Calculated properties

| Crystal | Case | Functional | Remark | Result |
|---|---|---|---|---|
| a-In–Ga–Zn–O with cation ratio In:Ga:Zn = 1:4:1 | O atom (bonded to 1 In and 3 Ga; to 1 In and 2 Ga without the defect; 2.90 Å from the defect) at an O vacancy holding one H (charge -1; as H on metal; the missing O was bonded to 2 Ga; nearest metals Ga at 1.9 Å, Ga at 2.3 Å, Zn at 2.6 Å, Ga at 2.9 Å and Zn at 3.0 Å) | DFT (r2SCAN) | such values missed their lab check; a learned potential made the glass; metals trap two of the electrons, and in HSE06 such forms are almost never as stable as charge +1 | nuclear quadrupole coupling constant C_Q of ¹⁷O -2.25 MHz; quadrupolar asymmetry parameter ηQ 0.72 |
| GaP (gallium phosphide) | antisite P on the Ga sublattice, charge 0, C3v symmetry, local vibrational mode: the 3rd highest of 3, mostly of atoms other than the defect's P, in a phonon gap | DFT (r2SCAN) | its lab check passed, but had no case like this | harmonic vibrational frequency 306 cm⁻¹; harmonic frequency calculated in the 64-atom host supercell with one k-point 306 cm⁻¹ |
| an N dangling bond (backed by two Si and one Ga) with Se in place of the N near the interface of Si3N4 on the polar faces of Al0.25Ga0.75N | 1.4 Å into the amorphous Si3N4 from interface 1, the metal face, (0001), of Al0.25Ga0.75N against Si3N4 | hybrid DFT (HSE06) | one site in one model; one charge is only metastable; the glass itself may hold the carrier; the carrier is trapped on other atoms nearby; this method missed its lab check | ε(+1/0) − E_VBM, Al0.25Ga0.75N 0.67 eV |
| an extra Ru atom in amorphous WO3 | charge +1, Fermi level at mid-gap, mean over cells' lowest sites | DD-PBE0 on r2SCAN geometries | not checked against measurements; a learned potential made the glass; charge or spin leaves the guest in some cells; an electronic state is unsure; the glass settled further in some cells; this method may prefer other sites | solution energy relative to an isolated Ru atom -5.56 eV |
| a-In–Ga–Zn–O with cation ratio In:Ga:Zn = 1:3:6 | Zn atom (neighbours O at 1.97, 2.02 and 2.10 Å; H at 1.68 Å; nearest metal Ga at 3.01 Å; 1.68 Å from the defect) at interstitial H (charge -1; as H on metal; nearest metals Zn at 1.7 Å, Ga at 1.9 Å, Ga at 2.8 Å, In at 2.8 Å and Zn at 2.9 Å) | LAK on r2SCAN geometries | such values missed their lab check; a learned potential made the glass; usually not the lowest form at this charge | ⁶⁷Zn NMR quadrupolar coupling parameter C_Q 21.3 MHz; quadrupolar asymmetry parameter ηQ 0.79 |
| amorphous SiO2 with 4.1 F per nm² | ligand transfer F* + SnCl4 → Cl* + SnFCl3, which hands Cl to a top Si atom (originally bonded to 3 O and 1 F), 1.45 nm² cell | transition-state theory on ωB97M-V//r2SCAN+rVV10 with a CCSD(T) cluster correction | r2SCAN+rVV10 missed its lab check on barriers; one patch of a glass that a learned potential made; the surface is metastable, as it has a lower form | log10 of the rate per vacant site in s⁻¹ for barrier crossing from the gas phase, 1 Torr and 150 °C -14.8; log10 of the rate per vacant site in s⁻¹ for barrier crossing from the gas phase, 1 Torr and 250 °C -11.9; log10 of the rate per vacant site in s⁻¹ for barrier crossing from the gas phase, 1 Torr and 350 °C -9.9; lg(k/s⁻¹) at 150 °C, reactant already adsorbed -9.7; lg(k/s⁻¹) at 250 °C, reactant already adsorbed -5.7; lg(k/s⁻¹) at 350 °C, reactant already adsorbed -2.9 |
| amorphous In-Ga oxide (In:Ga = 1:1) | O atom (bonded to 1 In and 2 Ga; 2.60 Å from the defect) at interstitial H (charge -1; as H on metal; nearest metals In at 1.8 Å, In at 2.1 Å, In at 3.1 Å, Ga at 3.3 Å and Ga at 3.3 Å) | DFT (r2SCAN) | such values missed their lab check; a learned potential made the glass; usually not the lowest form at this charge; includes a lasting rearrangement of the glass | nuclear quadrupole coupling constant C_Q of ¹⁷O 5.33 MHz; quadrupolar asymmetry parameter ηQ 0.43 |
| Mo(110) with 3.6×10¹⁴ Cl/cm² on its terrace | etch step *MoCl + *Cl → MoCl2(g) (the Mo is an adatom, and takes Cl from the terrace), 1.12 nm² cell | transition-state theory on rev-vdW-DF2//r2SCAN+rVV10 | not checked against measurements; a higher saddle may lie on the way; the products lie above the transition state | log10 of the rate constant of the barrier-crossing step at 25 °C, with k in s⁻¹ 8.1; log10 of the rate constant of the barrier-crossing step at 250 °C, with k in s⁻¹ 10.2; log10 of the rate constant of the barrier-crossing step at 600 °C, with k in s⁻¹ 11.3 |